Computed values

LiCuInAlTe4 in I-4, +1% uniaxial strain along [110]
functional: HSE
theoretical direct gap Eg,dir: 2.080 eV

InVSe2 in P-6m2, [0001]–[1-100] shear strain: +2.25%
functional: MACE-MPA-0 (machine-learned potential)
strain energy Es: 0.284 meV atom⁻¹
shear stress: 0.175 GPa

WMoSe3Te in P3m1
functional: HSE06+D3(BJ)
theoretical VBM–CBM gap: 0.98 eV

α-Pt2Si, under uniaxial strain of +2% in the [001] direction
functional: r²SCAN
ρ0λ within the basal plane: 16.78 10⁻¹⁶ Ω m²
ρλ along the c-axis: 6.566 10⁻¹⁶ Ω m²
strain energy Es: 3.603 meV atom⁻¹
σ (uniaxial, tension positive): 3.765 GPa

WMoSn in I4/mmm, biaxial ε∥ = +1%, (001) plane
functional: WC
density of states within about 0.2 eV of the Fermi energy: 0.367 states/eV per atom

Pb3Si3Ge2 in Pmm2
functional: r2SCAN+rVV10
density of states within about 0.4 eV of the Fermi energy: 0.197 states/eV per atom

HgZnSSe in P3m1, +3% (0001) biaxial strain, out-of-plane dimension fixed
functional: Stillinger-Weber (force field)
strain energy Es: 20.34 meV atom⁻¹
mean in-plane normal stress in the tension-positive convention: 4.410 GPa

MgNbPt2 in P4/mmm
functional: LDA
softest optical mode frequency at q = 0 (negative if unstable): 98.76 cm^-1

Hg4SSe3 in R3m
functional: GGA-PBEsol
volume: 27.9 A^3/atom

NiCuIn in Amm2
functional: rVV10
volume: 17.0 A^3/atom

La2GaSi in Pmc21
functional: MACE-MPA-0 (machine-learned potential)
remark: without LO-TO splitting
highest-frequency Γ mode without LO–TO splitting: 237 cm^-1

HfTiSn2C4 in P3m1, biaxial ε∥ = -2%, (11-20) plane
functional: LDA
theoretical VBM–CBM gap: 1.03 eV